Simulation summary

LuTe3 (Cmcm, no. 63) by r²SCAN+rVV10 -> Im ε_inter at ħω = 0.5 eV 24, Im ε_inter at ħω = 0.75 eV 32, Im ε_inter at ħω = 1 eV 16, Im ε_inter at ħω = 1.25 eV 7.3, Im ε_inter at ħω = 1.5 eV 4.4, Im ε_inter at ħω = 2 eV 2.1
RuFeTaGe (F-43m, no. 216) by r2SCAN -> Im ε_inter at ħω = 3 eV 26, Im ε_inter at ħω = 5 eV 16
Pd5Pt2Cu (I4/mmm) by r2SCAN -> Im ε_inter at ħω = 3 eV 9.9, Im ε_inter at ħω = 5 eV 4.6
Zn3PdNi2Zr3 (P-62m, no. 189) by r2SCAN -> Im ε_inter at ħω = 3 eV 17, Im ε_inter at ħω = 5 eV 7.9